{"compound": "Ca2MnCr2O8·2H2O", "space_group": "P-1", "method": "r²SCAN+U", "electron effective mass at 12° from [101] [m_e]": 6.6, "me* at 3° from b [m_e]": 18}
{"compound": "triclinic IBrCl₂", "space_group": "P-1", "method": "r²SCAN+rVV10", "electron effective mass at 18° from [1−11] [m_e]": 0.32, "electron effective mass at 18° from [110] [m_e]": 0.82, "electron effective mass at 24° from [1−10] [m_e]": 12}